Q: What does r2SCAN+U, Reuss's bound at 300 K give for orthorhombic Ni$_2$IO$_6$ (Pnnm)?
A: The Reuss bulk modulus at 300 K by r2SCAN+U is 101.2 GPa.

Task: estimate the G0W0 from r2SCAN result for hexagonal V$_4$GaC$_3$ (P6$_3$/mmc).
Answer: lifetime of electrons at 2 eV by G0W0 3.2 fs, inelastic mean free path of electrons at 2 eV by G0W0 0.6 nm, inelastic mean free path of electrons at 5 eV by G0W0 0.4 nm, lifetime of holes at 2 eV by G0W0 8.4 fs and inelastic mean free path of holes at 2 eV by G0W0 2.55 nm